DFT results

| Crystal | System | Method | Remark | Base-10 logarithm of the rate constant (s⁻¹) at 300 °C, with the adsorbed state as the initial state | Base-10 logarithm of the rate constant (s⁻¹) at 400 °C, with the adsorbed state as the initial state |
|---|---|---|---|---|---|
| alpha-cristobalite SiO2 (101) surface, single silanol coverage 4.9 /nm² | reaction O-SiHMe2* + O3 → O-SiHMe(OOOMe)* (oxidant's insertion; following O-H* + SiH2Me2 → O-SiHMe2* + H2; the grafted Si is bonded to one O of the surface), surface cell area 1.63 nm² | transition-state theory on ωB97M-V//r²SCAN+rVV10 | not checked against measurements; a lower path may exist; a spin crossing wasn't calculated; one determinant describes ozone poorly; other bonds change too | 0.7 | 2.3 |